DFT results

With DFT (r2SCAN), we obtain for the Ga4Cr(100) surface (Im-3m) (terminated by a half-occupied layer of Cr, with 4 Ga beneath) a vertical relaxation of surface chromium (negative towards the centre of the slab) of -0.07 angstrom. Calculations on the CoFe7(11-20) surface (R-3m) (CoFe7-terminated, with CoFe7 beneath) with DFT (r2SCAN) yield a vertical relaxation of surface iron (negative towards the centre of the slab) of -0.01 angstrom and a vertical relaxation of surface cobalt (negative towards the centre of the slab) of -0.11 angstrom. With DFT (r2SCAN), we obtain for the GaMgF5(130) surface (C2221) (F-terminated, with F and Ga beneath) a vertical relaxation of surface fluorine (negative towards the centre of the slab) of 0.45 angstrom. With DFT (r2SCAN), we obtain for the scheelite-type ThGeO4(101) surface (O-terminated, with Ge beneath) a vertical relaxation of surface oxygen (negative towards the centre of the slab) of 0.04 angstrom. With DFT (r2SCAN), we obtain for the Hg4Ni(110) surface (Im-3m) (terminated by a half-occupied layer of Hg, with NiHg2 beneath) a vertical relaxation of surface mercury (negative towards the centre of the slab) of 0.28 angstrom. Calculations on the (10-10) surface of EuAuAs (P63/mmc) (ending in AuAs over 2 Eu) with DFT (r2SCAN) yield a vertical relaxation of surface gold (negative towards the centre of the slab) of 0.01 angstrom and a vertical relaxation of surface arsenic (negative towards the centre of the slab) of -0.17 angstrom. Calculations on the (100) surface of CaPdSn2 (Cmcm) (ending in CaPdSn2 over CaPdSn2) with DFT (r2SCAN) yield a vertical relaxation of surface calcium (negative towards the centre of the slab) of -0.04 angstrom, a vertical relaxation of surface palladium (negative towards the centre of the slab) of -0.21 angstrom and a vertical relaxation of surface tin (negative towards the centre of the slab) of 0.16 angstrom. Calculations on the (100) surface of Ca2GeB2O7 (P-421m) (ending in O over Ca) with DFT (r2SCAN) yield a vertical relaxation of surface oxygen (negative towards the centre of the slab) of 0.03 angstrom. With DFT (r2SCAN), we obtain for the scheelite NbLaO4(101) surface (LaO-terminated, with O beneath) a vertical relaxation of surface oxygen (negative towards the centre of the slab) of 0.11 angstrom and a vertical relaxation of surface lanthanum (negative towards the centre of the slab) of -0.23 angstrom. Calculations on the Zn4Sr3Ge4(010) surface (Immm) (Zn4Sr3Ge4-terminated, with Zn4Sr3Ge4 beneath) with DFT (r2SCAN) yield a vertical relaxation of surface strontium (negative towards the centre of the slab) of -0.10 angstrom. Calculations on the C6H8Cl2O4Pb2(010) surface (P21/c) (Cl-terminated, with Pb beneath) with r2SCAN+rVV10 yield a vertical relaxation of surface chlorine (negative towards the centre of the slab) of 0.04 angstrom. Calculations on the (100) surface of ReFeP (Pnma) (ending in P over Fe) with DFT (r2SCAN) yield a vertical relaxation of surface phosphorus (negative towards the centre of the slab) of -0.17 angstrom.